Simulation summary

Formula & System & Functional & Remark & Result \\
\hline
exchange reaction NbCl₅(g) + SiH₂Cl₂(g) → NbHCl₄(g) + SiHCl₃(g) & - & PBE0-D3(BJ)//ωB97X-D3(BJ) & not checked against measurements & Δ‡H at 298 K (singlet PES, referenced to separated reactants) 52.7 kJ mol⁻¹ \\
exchange reaction WOCl₄(g) + SiH₂I₂(g) → WOCl₃I(g) + SiH₂ClI(g) & - & ωB97M-V//ωB97X-D3(BJ) & not checked against measurements & Δ‡H at 298 K (singlet PES, referenced to separated reactants) 75.8 kJ mol⁻¹ \\
Ni(CO)₃ + CH₃OH → NiH(CH₃O)(CO)₃ (gas phase, oxidative addition) & - & PBE0-D3(BJ)//ωB97X-D3(BJ) & the same calculation in ωB97M-V missed its lab check on activation energies; a far lower saddle may exist & Δ‡H at 298 K (singlet PES, referenced to separated reactants) 176.4 kJ mol⁻¹ \\
gas-phase reaction SiMe2(NMe2)2 + NH3 → SiMe(NH2)(NMe2)2 + CH4 & - & ωB97M(2)//PBE0-D3(BJ) & not checked against measurements; the barrier from the reactants' complex may be much higher & ΔH‡ (298 K), one step, relative to separated reactants 221.2 kJ mol⁻¹ \\
gas-phase reaction cyclo[C(CH3)CH2CH2CH2CH2CH] → cyclo[C(CH3)CHCH2CH2CHCH] + H2 & - & rev-vdW-DF2//PBE0-D3(BJ) & the same calculation in ωB97M-V missed its lab check on main-group barriers & transition-state enthalpy relative to reactants at 298 K, one step 220.0 kJ mol⁻¹ \\
gas-phase reaction SiH3CH3 → CH4 + SiH2 & - & PBE0-D3(BJ) & the same calculation in ωB97M-V missed its lab check on main-group barriers & transition-state enthalpy relative to reactants at 298 K, one step 288.0 kJ mol⁻¹; ΔS‡ at 298 K and 1 bar for one step 17 J/(mol K) \\
exchange reaction Si(CH₃)₄(g) + SiH₂Cl₂(g) → SiCl(CH₃)₃(g) + SiH₂ClCH₃(g) & - & PW6B95-D3(BJ)//ωB97X-D3(BJ) & not checked against measurements & Δ‡H at 298 K (singlet PES, referenced to separated reactants) 210.0 kJ mol⁻¹ \\
gas-phase reaction NH3 + SiF(OSiH3)3 → HF + Si(NH2)(OSiH3)3 & second reactant: a molecular model of a fluoride; surface modeled: silica & CCSD(T)//ωB97X-D3(BJ) & not checked against measurements & Δ‡H at 298 K (singlet PES, referenced to separated reactants) 102.0 kJ mol⁻¹ \\
gas-phase reaction SiH2(NHtBu)2 + HF → SiH2F(NHtBu) + tBuNH2 & - & ωB97M-V//PBE0-D3(BJ) & not checked against measurements; the barrier from the reactants' complex may be much higher & ΔH‡ (298 K), one step, relative to separated reactants 2.9 kJ mol⁻¹; activation Gibbs energy ΔG‡ at 298 K and 1 bar for a single step, with separated reactants as the zero of energy 47 kJ mol⁻¹; activation Gibbs energy ΔG‡ at 500 K and 1 bar for a single step, with separated reactants as the zero of energy 79 kJ mol⁻¹; activation Gibbs energy ΔG‡ at 700 K and 1 bar for a single step, with separated reactants as the zero of energy 111 kJ mol⁻¹ \\
the gas-phase reaction ZrCl3(OMe) → ZrHCl3 + HCHO & - & r2SCAN-D4//PBE0-D3(BJ) & not checked against measurements; the saddle lies below the separated products & HTS − H_reactants at 298 K, single step 255.1 kJ mol⁻¹ \\
gas-phase reaction Al(C2H5)2(dmap) → AlH(C2H5)(dmap) + C2H4 & dmap: 1-dimethylamino-2-propoxide & ωB97M(2)//PBE0-D3(BJ) & the same calculation in ωB97M-V missed its lab check on main-group barriers & transition-state enthalpy relative to reactants at 298 K, one step 208.8 kJ mol⁻¹ \\
bimolecular gas-phase addition [Ta((CH₃)₃CN)(N(CH₃)₂)3] + H₂O → [Ta((CH₃)₃CNH)(N(CH₃)₂)3(OH)] & - & ωB97M-V//ωB97X-D3(BJ) & not checked against measurements & Δ‡H at 298 K (singlet PES, referenced to separated reactants) 9.0 kJ mol⁻¹ \\
the gas-phase reaction ZnH(iBu) → ZnH2 + Me2C=CH2 & - & PBE0-D3(BJ) & not checked against measurements & HTS − H_reactants at 298 K, single step 164.3 kJ mol⁻¹; Δ‡S (one step, 298 K, 1 bar) -8 J/(mol K) \\
gas-phase insertion of Rh(acac) into CH₄ to form RhH(acac)(CH₃) & acac: acetylacetonate & PBE0-D3(BJ)//ωB97X-D3(BJ) & the same calculation in ωB97M-V missed its lab check on activation energies; a ground state's spin is unsure & Δ‡H at 298 K (singlet PES, referenced to separated reactants) -25.6 kJ mol⁻¹ \\
gas-phase reaction Al(C2H5)2(acac) → AlH(C2H5)(acac) + C2H4 & acac: acetylacetonate & ωB97M-V//PBE0-D3(BJ) & this method missed its lab check on main-group barriers & transition-state enthalpy relative to reactants at 298 K, one step 224.5 kJ mol⁻¹ \\
gas-phase reaction PH2(OtBu) → PH + tBuOH & - & ωB97M(2)//PBE0-D3(BJ) & not checked against measurements; the products need a change of spin & HTS − H_reactants at 298 K, single step 258.7 kJ mol⁻¹ \\